{"compound": "CaLaPuO6", "space_group": "No. 163", "method": "r2SCAN meta-GGA", "net magnetization [μ_B/atom]": 0.00}
{"compound": "Cr4GaC2S", "space_group": "No. 187", "method": "r2SCAN meta-GGA", "net magnetization [μ_B/atom]": 0.00}
{"compound": "AgAuCr2Se4", "space_group": "No. 187", "method": "r2SCAN meta-GGA", "net magnetization [μ_B/atom]": 0.00}
{"compound": "RbTl2USe4", "space_group": "P2/m", "method": "r²SCAN+rVV10", "net magnetization [μ_B/atom]": 0.00}
{"compound": "Rb3Cu2F7", "space_group": "No. 139", "method": "r²SCAN+U", "net magnetization [μ_B/atom]": 0.00}
{"compound": "MoPt2Zn", "space_group": "No. 123", "method": "r2SCAN meta-GGA", "net magnetization [μ_B/atom]": 0.00}
{"compound": "Y2ScAuO", "space_group": "P4/mmm", "method": "r2SCAN meta-GGA", "net magnetization [μ_B/atom]": 0.06}
{"compound": "Ba2InCrTe5", "space_group": "No. 36", "method": "r²SCAN+rVV10", "net magnetization [μ_B/atom]": 0.00}
{"compound": "RbNaMnBr4", "space_group": "No. 11", "method": "r²SCAN+U+rVV10", "net magnetization [μ_B/atom]": 0.00}
{"compound": "KCaCrO4", "space_group": "No. 11", "method": "r²SCAN+U", "net magnetization [μ_B/atom]": 0.14}
{"compound": "ZnPuO4", "space_group": "No. 30", "method": "r²SCAN+U", "net magnetization [μ_B/atom]": 0.33}
{"compound": "MgTiW(PO4)3", "space_group": "Cc", "method": "r²SCAN+U", "net magnetization [μ_B/atom]": 0.06}
{"compound": "WCr3B4", "space_group": "No. 44", "method": "r2SCAN meta-GGA", "net magnetization [μ_B/atom]": 0.00}
{"compound": "Mn2CoAu", "space_group": "No. 123", "method": "r2SCAN meta-GGA", "net magnetization [μ_B/atom]": 0.00}
{"compound": "Ce2Re2Si2C", "space_group": "C2/m", "method": "r2SCAN meta-GGA", "net magnetization [μ_B/atom]": 0.00}
{"compound": "MgCoMn3O8", "space_group": "No. 166", "method": "r²SCAN+U", "net magnetization [μ_B/atom]": 0.46}
{"compound": "Cr2MnSi6", "space_group": "No. 21", "method": "r2SCAN meta-GGA", "net magnetization [μ_B/atom]": 0.00}
{"compound": "LaYFe2Si4", "space_group": "No. 6", "method": "r2SCAN meta-GGA", "net magnetization [μ_B/atom]": 0.00}
{"compound": "YAu2O4", "space_group": "C2/c", "method": "r2SCAN meta-GGA", "net magnetization [μ_B/atom]": 0.00}
{"compound": "FeTi6N4", "space_group": "No. 63", "method": "r2SCAN meta-GGA", "net magnetization [μ_B/atom]": 0.00}
{"compound": "FeMoN2", "space_group": "P63/mmc", "method": "r2SCAN meta-GGA", "net magnetization [μ_B/atom]": 0.00}
{"compound": "NpTiCl6", "space_group": "C2/m", "method": "r²SCAN+U+rVV10", "net magnetization [μ_B/atom]": 0.62}
{"compound": "LaPd3Rh4O12", "space_group": "Im-3", "method": "r2SCAN meta-GGA", "net magnetization [μ_B/atom]": 0.04}
{"compound": "CsLiPuBr5", "space_group": "No. 15", "method": "r²SCAN+rVV10", "net magnetization [μ_B/atom]": 0.62}